{"compound": "t-ZrO2:Mg (P42/nmc) with 3.12% Mg on the cation sublattice and 1.56% charge-compensating V_O on the O sublattice", "system": "clamped to the polar phase's (111) plane at +2% biaxial strain, in its own lowest orientation, one quasi-random Zr31MgO63 cell", "method": "DFT (LDA)", "remark": "the same calculation in r2SCAN+rVV10 missed its lab check; the tetragonal cell is distorted, and is tetragonal only on average", "mean static permittivity (at fixed strain)": 38.9, "static permittivity normal to the film (at fixed strain, with its fourfold axis at about 55° to the film's normal)": 28.3, "lowest principal static permittivity (at fixed strain)": 20.9, "middle principal static permittivity (at fixed strain)": 37.3, "highest principal static permittivity (at fixed strain)": 58.6}
{"compound": "O-deficient, Gd-doped monoclinic HfO2 (P21/c), 6.25% of cation sites holding Gd and 1.56% of O sites empty for charge neutrality", "system": "clamped to the polar phase's (001) plane at +2% biaxial strain, in its own lowest orientation, one quasi-random Hf30Gd2O63 cell", "method": "r2SCAN+rVV10", "remark": "not checked against measurements", "mean static permittivity (at fixed strain)": 17.2, "static permittivity normal to the film (at fixed strain, with its long axis in the film's plane and its twofold axis in the film's plane)": 19.3, "mean optical permittivity": 4.50, "lowest principal static permittivity (at fixed strain)": 14.7, "middle principal static permittivity (at fixed strain)": 17.4, "highest principal static permittivity (at fixed strain)": 19.4}
{"compound": "polar orthorhombic (Pca21) HfO2", "system": "(111) film at -1% biaxial strain", "method": "DFT-r2SCAN", "remark": "not checked against measurements", "mean static permittivity (at fixed strain)": 20.9, "static permittivity normal to the film (at fixed strain)": 21.7, "mean optical permittivity": 4.72, "static permittivity along the long axis a (at fixed strain)": 18.6, "static permittivity along b (at fixed strain)": 22.8, "static permittivity along the polar axis c (at fixed strain)": 21.3}
{"compound": "anatase (TiO2)_8 containing 3 substitutional Zr at Ti positions", "system": "one quasi-random cell, stress-free, space group P2, the ideal anatase cell's axes a ≤ b, single domain at 0 K and fixed strain", "method": "DFT (LDA)", "remark": "the same calculation in r2SCAN+rVV10 missed its lab check", "mean static permittivity": 66.3, "static permittivity along a": 88.4, "static permittivity along b": 88.4, "static permittivity along c": 22.3}
{"compound": "a (110) superlattice of rutile TiO2 and GeO2", "system": "2 and 1 cation planes in turn, stress-free, space group Cmmm, the ideal rutile cell's axes a ≤ b, single domain at 0 K and fixed strain", "method": "DFT-PBEsol", "remark": "the same calculation in r2SCAN+rVV10 missed its lab check; undoped rutile TiO2 comes out much too soft", "mean static permittivity": 211, "static permittivity normal to the layers": 43.0, "static permittivity along a": 67.3, "static permittivity along b": 67.3, "static permittivity along c": 499}
{"compound": "polar orthorhombic Hf0.5Zr0.5O2 (space group 29) with a cation-site Ge fraction of 6.25%", "system": "(001) film at +2% biaxial strain, one quasi-random Hf15Zr15Ge2O64 cell", "method": "r2SCAN+rVV10", "remark": "not checked against measurements", "mean static permittivity (at fixed strain)": 27.5, "static permittivity normal to the film (at fixed strain)": 29.4, "mean optical permittivity": 4.82, "static permittivity along the long axis a (at fixed strain)": 20.2, "static permittivity along b (at fixed strain)": 32.8, "static permittivity along the polar axis c (at fixed strain)": 29.4}
{"compound": "cation-codoped polar orthorhombic HfO2 containing Si (6.25% of cation sites) and Ce (6.25% of cation sites)", "system": "stress-free, one quasi-random Hf28Si2Ce2O64 cell", "method": "r2SCAN+rVV10", "mean static permittivity (at fixed strain)": 24.3, "static permittivity along the long axis a (at fixed strain)": 19.3, "static permittivity along b (at fixed strain)": 25.4, "static permittivity along the polar axis c (at fixed strain)": 28.3}
{"compound": "t-Hf0.5Zr0.5O2:Ga (P42/nmc) with 12.5% Ga on the cation sublattice and 3.12% charge-compensating V_O on the O sublattice", "system": "stress-free, one quasi-random Hf14Zr14Ga4O62 cell", "method": "r2SCAN+rVV10", "remark": "this method missed its lab check; the tetragonal cell is distorted, and is tetragonal only on average", "mean static permittivity (at fixed strain)": 29.8, "lowest principal static permittivity (at fixed strain)": 23.7, "middle principal static permittivity (at fixed strain)": 28.5, "highest principal static permittivity (at fixed strain)": 37.2}
{"compound": "tetragonal (P42/nmc) ZrO2 with Ge on 6.25% of the cation sites", "system": "clamped to the polar phase's (001) plane at 0% biaxial strain, in its own lowest orientation, one quasi-random Zr30Ge2O64 cell", "method": "r2SCAN+rVV10", "remark": "this method missed its lab check", "mean static permittivity (at fixed strain)": 39.2, "static permittivity normal to the film (at fixed strain, with its fourfold axis in the film's plane)": 48.7, "lowest principal static permittivity (at fixed strain)": 18.2, "middle principal static permittivity (at fixed strain)": 48.7, "highest principal static permittivity (at fixed strain)": 50.8}
{"compound": "lanthanum and silicon co-doped monoclinic ZrO2 (P21/c) on 12.5% and 6.25% of cation sites respectively, with 3.12% of O sites vacant for charge compensation", "system": "stress-free, one quasi-random Zr26La4Si2O62 cell", "method": "DFT-r2SCAN", "mean static permittivity (at fixed strain)": 21.3, "lowest principal static permittivity (at fixed strain)": 18.9, "middle principal static permittivity (at fixed strain)": 21.2, "highest principal static permittivity (at fixed strain)": 23.8}
{"compound": "Pca21-phase ZrO2 with calcium on 3.12% of its cation sites, 1.56% of its O sites vacant to compensate and a further 3.12% vacant without compensation", "system": "stress-free, one quasi-random Zr31CaO61 cell", "method": "DFT-r2SCAN", "remark": "not checked against measurements", "mean static permittivity (at fixed strain)": 26.6, "mean optical permittivity": 5.38, "static permittivity along the long axis a (at fixed strain)": 22.0, "static permittivity along b (at fixed strain)": 27.3, "static permittivity along the polar axis c (at fixed strain)": 30.5}
{"compound": "monoclinic (P21/c) Hf0.5Zr0.5O2 with Lu on 12.5% of the cation sites and compensating vacancies on 3.12% of the O sites", "system": "stress-free, one quasi-random Hf14Zr14Lu4O62 cell", "method": "r2SCAN+rVV10", "mean static permittivity (at fixed strain)": 17.4, "lowest principal static permittivity (at fixed strain)": 14.9, "middle principal static permittivity (at fixed strain)": 18.0, "highest principal static permittivity (at fixed strain)": 19.5}
{"compound": "Pca2₁ ZrO2 with 6.25% Nd on cation sites, compensated by vacancies on 1.56% of O sites", "system": "stress-free, one quasi-random Zr30Nd2O63 cell", "method": "DFT-r2SCAN", "mean static permittivity (at fixed strain)": 26.7, "static permittivity along the long axis a (at fixed strain)": 22.3, "static permittivity along b (at fixed strain)": 28.1, "static permittivity along the polar axis c (at fixed strain)": 29.7}
{"compound": "Pca2₁ ZrO2 with 6.25% Ga on cation sites, compensated by vacancies on 1.56% of O sites", "system": "(001) film at -3% biaxial strain, one quasi-random Zr30Ga2O63 cell", "method": "DFT-r2SCAN", "remark": "not checked against measurements", "mean static permittivity (at fixed strain)": 26.5, "static permittivity normal to the film (at fixed strain)": 34.7, "mean optical permittivity": 4.99, "static permittivity along the long axis a (at fixed strain)": 20.3, "static permittivity along b (at fixed strain)": 24.5, "static permittivity along the polar axis c (at fixed strain)": 34.7}
{"compound": "rutile TiO2 with 1 Al_Ti and 1 H_i per 8-f.u. cell", "system": "lowest arrangement found, (110) film clamped to the lattice of SnO2, space group P1, the ideal rutile cell's axes a ≤ b, single domain at 0 K and fixed strain", "method": "DFT (LDA)", "remark": "the same calculation in r2SCAN+rVV10 missed its lab check; the cell is polar, so this may be a frozen ferroelectric's response; undoped rutile TiO2 comes out much too soft", "mean static permittivity": 55.2, "static permittivity normal to the film": 54.6, "static permittivity along a": 56.6, "static permittivity along b": 50.0, "static permittivity along c": 58.9}
{"compound": "t-ZrO2:Sr (P42/nmc) with 3.12% Sr on the cation sublattice and 1.56% charge-compensating V_O on the O sublattice", "system": "stress-free, one quasi-random Zr31SrO63 cell", "method": "DFT (LDA)", "remark": "the same calculation in r2SCAN+rVV10 missed its lab check; functionals disagree widely", "mean static permittivity (at fixed strain)": 41.0, "lowest principal static permittivity (at fixed strain)": 22.6, "middle principal static permittivity (at fixed strain)": 50.2, "highest principal static permittivity (at fixed strain)": 50.3}